| Formula | Symmetry | Case | Theory | Refractive index at 589 nm (for photon energies below the direct gap) | Optical birefringence at λ = 589 nm (provided ħω is below the direct bandgap) |
|---|---|---|---|---|---|
| GaPO4 | C2 | gap: HSE06, wavelength: 589, thickness: 500 | r2SCAN with independent particles and HSE06's gap, at 589 nm | 1.47 | 0.007 |